DFT (r2SCAN) predicts that a zinc blende AlSb(110) slab (thickness t = 10.9 Å) has an electron affinity of 4.27 eV. Measurements on it find an electron affinity of 3.65 eV (single crystal, (110) face, photoelectric threshold minus gap).
DFT (PBEsol) predicts that a monoclinic YSc4N5(110) slab [No. 12] (thickness t = 9.1 Å) has an electron affinity of 2.92 eV.
DFT (r2SCAN) gives a tetragonal AuNiSn(001) slab [No. 139] (thickness t = 12.5 Å) a density of states within about 0.2 eV of the Fermi level of 0.668 states/eV per atom.
DFT (PBEsol) gives trigonal Si2CGe [No. 156] a density of states within about 0.4 eV of the Fermi level of 0.189 states/eV per atom.
DFT (PBE) gives TiCrC2 [R-3m] (remark: doubtful) a density of states within about 0.2 eV of the Fermi level of 0.505 states/eV per atom, a mean Fermi velocity of 2.766 10⁵ m/s, a shear modulus (Hill average) of 196.8 GPa, a Young's modulus (Hill average) of 480.7 GPa, an elastic constant C11 of 537.6 GPa and an elastic constant C12 of 161.6 GPa.
DFT (PBE) gives In substituting for Zn (site 5 of 6) in Zn6S5Se [P3m1] (1 in 18) (remark: doubtful: the moment doesn't fit the electron count, so bands are partly filled on this k-mesh) a net spin moment of the cell of 0.875 μB and a largest spin moment on one atom of 0.403 μB.
DFT (LDA) gives Zn substituting for Al (site 1 of 2) in YScAl2N4 [P2/m] (1 in 8) a substitution energy of 3.61 eV.
DFT (PBE) gives monoclinic HfSnSe4 [No. 7] a volume of 24.3 Å³ per atom.
PET-OMat-S (machine-learned potential) predicts that a neutral Cl vacancy (4-fold site) in cotunnite (PbCl2) [Pnma] (24-atom cell, Cl-rich) has a formation energy of 3.14 eV.
PBE0@PBE gives orthorhombic ordered WS1.5Te0.5 [No. 31] a calculated band gap of 1.78 eV.
DFT (PBE) gives cubic Li4NaAg3S4 [No. 215] a density of 3.768 g/cm³, a mean distance to the nearest neighbour of 2.607 Å, a lattice constant a of 6.050 Å, a mean distance from Ag to its 4 nearest neighbours of 2.608 Å and a mean distance from Na to its 4 nearest neighbours of 2.657 Å.
hybrid DFT (HSE06) gives a monoclinic ordered AlP0.25As0.5Sb0.25(010) slab [No. 8] (thickness t = 8.1 Å) an ionization energy of 5.74 eV.
PET-OMat-S (machine-learned potential) predicts that a rhombohedral ZrSiC2(11-20) slab [No. 160] (thickness t = 9.9 Å) has a surface energy of 1.00 J/m².
DFT (PBE) gives Au3AgCu2Sn2 [Pm] a mean distance from Au to its 12 nearest neighbours of 2.968 Å.
HSE06@PBE gives the (11-20) surface of Zn2STe [R3m] (4.1 Å film) a calculated band gap of 3.52 eV. In the lab, bulk ZnS0.5Te0.5 (alloy) shows a band gap of 2.36 eV.
rSCAN predicts that the (100) surface of Al5P3As2 [Imm2] (7.9 Å film) (remark: doubtful: it includes the strain energy of another functional's geometry) has a surface energy of 0.95 J/m².
DFT (PBEsol) gives a trigonal NbGaC2(11-20) slab [No. 164] (thickness t = 5.3 Å) a density of states within about 0.2 eV of the Fermi level of 0.261 states/eV per atom.
DFT (PBE) gives an orthorhombic PbGeSSe(100) slab [No. 31] (thickness t = 8.0 Å) (remark: doubtful: it includes the strain energy of another functional's geometry) a surface energy of 0.16 J/m².
DFT (PBEsol) gives a neutral silver antisite on the zinc site (Ag(Zn)) in orthorhombic PtAgCuZn [No. 25] (32-site supercell, all Δμ = 0 relative to the elemental phases) a formation energy of 0.46 eV.
DFT (PBE) predicts that the (10-10) surface of wurtzite ZnO [P63mc] (11.4 Å film) has a surface energy of 0.86 J/m².
revPBE+D3(BJ) predicts that a 2D sheet of tetragonal CuSe [No. 129] (1 ML) has a work function of 5.43 eV.
PBE+D3(BJ) gives trigonal Cs6Cu2SO [No. 164] a highest zone-centre vibration of the computed cell of 266.2 cm⁻¹.
revPBE predicts that a tetragonal TiAu3(100) slab [No. 139] (thickness t = 8.5 Å) has a magnetic moment of 0.06 μB per atom.
RPBE gives a neutral Zn vacancy in MgZnO2 [R-3m] (under -3% of biaxial strain in the (0001) plane ({111} on the underlying cubic axes), 28-atom cell) (remark: doubtful: the moment doesn't fit the electron count, so bands are partly filled on this k-mesh) a net spin moment of the cell of 0.809 μB and a largest spin moment on one atom of 0.039 μB.
DFT (PBEsol) gives orthorhombic YSc3InN5 [No. 44] a volume of 12.1 Å³ per atom.
DFT (PBEsol) predicts that a rhombohedral ordered Sn0.25Si0.75(11-20) slab [No. 160] (8.1 Å film with H-terminated surfaces) has an electron affinity of 3.57 eV.
PBE+D3(BJ) gives a 2D sheet of monoclinic ordered GaSe0.625S0.375 [No. 8] (1 ML) a formation energy of -0.57 eV per atom.
DFT (PBE) gives neutral interstitial hydrogen (H(i)) in α-NaAlO2 (52-atom host supercell) a calculated widest gap near the Fermi level of 1.627 eV and a calculated gap between filled and empty levels of 1.627 eV.
r2SCAN+rVV10 gives the (001) surface of TiAl2 [I41/amd] (12.2 Å film) a work function of 4.40 eV.
DFT (LDA) gives a rhombohedral K4ZnP2(11-20) slab [No. 166] (thickness t = 14.1 Å) (remark: doubtful: it includes the strain energy of another functional's geometry) a surface energy of 0.36 J/m².
r2SCAN+D4 predicts that a 2D sheet of monoclinic ordered In0.75Ga0.25Se [No. 6] (2-layer slab) (remark: doubtful) has an ionization energy of 5.97 eV.
DFT (PBEsol) gives a zinc dopant on an indium site (Zn(In)) in trigonal ScCu2InO4 [No. 164] (-1% biaxial strain in the (0001) plane, 1/4 doping) a largest spin moment on one atom of 0.097 μB.